* SrNi2F6(11-20) in P-31m, no. 162, t_film = 5.2 Å: r²SCAN EA 4.2 eV